Computed values

According to DFT-PBEsol, the band of the antisymmetric C-H stretch of CH3 bonded to Si (6 modes per cell) at the reacting site after the step SiMe3(NMe2) → SiMe3* + NMe2* on bare Si(100), with buckled dimers (p(2×2)) (1.2 nm² cell) (remark: not checked against measurements; the product may have lower forms; rough, from few k-points) has an IIR per cell (in-plane, x + y) of 23 km/mol.
At the DFT-PBEsol level, the band of the bend of OH bonded to Si (mixed with the Si-O stretch of OH bonded to Si; motion of the slab's own bonds; the 4th highest in wavenumber of 4 such; one mode per cell) at the reacting site before the step O-H* + SiMe2(NMe2)2 → O-SiMe(NMe2)2* + CH4 on amorphous SiO2 surface with 4.1 OH groups per nm² (slab model with a cell area of 1.5 nm²) (remark: not checked against measurements; one small patch, and a learned potential made the glass; less sure, as it couples to atoms that were held; rough, from few k-points) shows an IIR per cell (in-plane, x + y) of 360 km/mol.